DFT results

- interstitial H near the interface of SiO2 on Si(001) (model 2), 1.2 Å into the Si from interface 1, bonded to 2 Si at charge +1, bonded to 1 O at charge -1, Fermi level at the VBM of Si, against H2 molecules: HISS (remark: one site in one model; the H stays a proton, with its electrons on the stack's own atoms; not checked against measurements) E_form(q = -1) 1.93 eV
- SiO2(101) (α-cristobalite, OSiMe3: 2.4 nm⁻², OH: 2.4 nm⁻²), C atom (in a molecule with no bond to the surface; bonded to 3 H and O; C-O 1.41 Å) of intact adsorbed Hf(OMe)4, adsorbed at a surface density of 0.61 × 10¹⁴ per cm²: PBEsol ΔSCF on r²SCAN+rVV10 geometries (remark: not checked against measurements; one of several forms of this termination) C 1s XPS chemical shift from C bound to 3 H and one O in gas-phase hafnium(IV) methoxide -1.42 eV